Calculated properties

Calculations on wolframite-type MoMgO<sub>4</sub> with DFT (r2SCAN) yield a highest LO frequency of the IR-active modes of 923 cm-1. Calculations on Cu<sub>3</sub>O<sub>5</sub>B (P2<sub>1</sub>/c) with PBEsol+U yield a highest LO frequency of the IR-active modes of 1305 cm-1. With r2SCAN+U and HSE06, we obtain for Ba3CaMo2O9 (C2) a highest LO frequency of the IR-active modes of 809 cm-1. With r2SCAN+U and HSE06, we obtain for NaFeF3 (Cmcm) a highest LO frequency of the IR-active modes of 520 cm-1. Calculations on SiAsSe (Pnna) with r2SCAN and r2SCAN+rVV10 yield a highest LO frequency of the IR-active modes of 495 cm-1. Calculations on BaNd2O4 (Pnma) with DFT (r2SCAN) yield a highest LO frequency of the IR-active modes of 569 cm-1. Calculations on HfGe<sub>2</sub>O<sub>6</sub> (C2/c) with DFT (r2SCAN) yield a highest LO frequency of the IR-active modes of 996 cm-1. Calculations on CuNa<sub>2</sub>P<sub>2</sub>O<sub>7</sub> (C2/c) with r2SCAN and HSE06 yield a highest LO frequency of the IR-active modes of 1236 cm-1. Calculations on Mo<sub>2</sub>CrTlO<sub>8</sub> (Pnma) with r2SCAN+U and HSE06 yield a highest LO frequency of the IR-active modes of 1007 cm-1. Calculations on TiO<sub>7</sub>I<sub>2</sub> (Cmc2<sub>1</sub>) with r2SCAN and r2SCAN+rVV10 yield a highest LO frequency of the IR-active modes of 883 cm-1. Calculations on Mg2Si2AsP3 (C2) with DFT (r2SCAN) yield a highest LO frequency of the IR-active modes of 508 cm-1. With DFT (r2SCAN), we obtain for Sc<sub>2</sub>Ba<sub>3</sub>O<sub>5</sub>Te (P4/mmm) a highest LO frequency of the IR-active modes of 788 cm-1. Calculations on KFe<sub>3</sub>S<sub>2</sub>O<sub>14</sub>H<sub>6</sub> (R-3m) with r2SCAN+U and HSE06 yield a highest LO frequency of the IR-active modes of 3614 cm-1. With r2SCAN and HSE06, we obtain for Cs2NiFe(CN)6 (Fm-3m) a highest LO frequency of the IR-active modes of 2149 cm-1. Calculations on SnGa<sub>2</sub>Te (I-42d) with r2SCAN and r2SCAN+rVV10 yield a highest LO frequency of the IR-active modes of 247 cm-1. With r2SCAN and r2SCAN+rVV10, we obtain for AlLaBa<sub>2</sub>S<sub>5</sub> (Cmc2<sub>1</sub>) a highest LO frequency of the IR-active modes of 504 cm-1. Calculations on MoMgF<sub>6</sub> (R-3) with r2SCAN+U and HSE06 yield a highest LO frequency of the IR-active modes of 692 cm-1. With DFT (r2SCAN), we obtain for Sn<sub>2</sub>PdSr<sub>2</sub>O<sub>8</sub> (C2/m) a highest LO frequency of the IR-active modes of 658 cm-1. Calculations on low clinoenstatite MgSiO<sub>3</sub> with DFT (r2SCAN) yield a highest LO frequency of the IR-active modes of 1155 cm-1. Calculations on Y<sub>2</sub>CaSe<sub>2</sub>S<sub>2</sub> (P2/m) with r2SCAN and r2SCAN+rVV10 yield a highest LO frequency of the IR-active modes of 348 cm-1. With r2SCAN+U and HSE06, we obtain for MoNbCa<sub>2</sub>O<sub>6</sub> (C2/m) a highest LO frequency of the IR-active modes of 756 cm-1. Calculations on BaMnBiF (P4/nmm) with r2SCAN+rVV10 and PBEsol+U yield a highest LO frequency of the IR-active modes of 310 cm-1. With DFT (r2SCAN), we obtain for WCaBa<sub>2</sub>N<sub>4</sub> (Fddd) a highest LO frequency of the IR-active modes of 906 cm-1. Calculations on ScMgCu<sub>3</sub>Se<sub>4</sub> (P-43m) with DFT (r2SCAN) yield a highest LO frequency of the IR-active modes of 353 cm-1. Calculations on Bi<sub>4</sub>Mg<sub>5</sub>Ca (P-3m1) with r2SCAN and r2SCAN+rVV10 yield a highest LO frequency of the IR-active modes of 245 cm-1. With DFT (r2SCAN), we obtain for Cd<sub>5</sub>OS<sub>4</sub> (I-4m2) a highest LO frequency of the IR-active modes of 395 cm-1. Calculations on CrCs<sub>2</sub>H<sub>4</sub>F<sub>10</sub> (P2<sub>1</sub>/c) with r2SCAN+U and HSE06 yield a highest LO frequency of the IR-active modes of 3388 cm-1. Calculations on TaAlO<sub>4</sub> (I4<sub>1</sub>md) with DFT (r2SCAN) yield a highest LO frequency of the IR-active modes of 857 cm-1. With DFT (r2SCAN), we obtain for AgTa(PO4)2 (C2/m) a highest LO frequency of the IR-active modes of 1281 cm-1. Calculations on KSbF<sub>6</sub> (P4<sub>2</sub>/mcm) with DFT (r2SCAN) (remark: has imaginary modes) yield a highest LO frequency of the IR-active modes of 687 cm-1. Calculations on Ag<sub>2</sub>HfP<sub>2</sub>O<sub>8</sub> (P-3) with DFT (r2SCAN) yield a highest LO frequency of the IR-active modes of 1219 cm-1. Calculations on HfIn<sub>2</sub>MnO<sub>6</sub> (R3) with r2SCAN+U and HSE06 yield a highest LO frequency of the IR-active modes of 672 cm-1.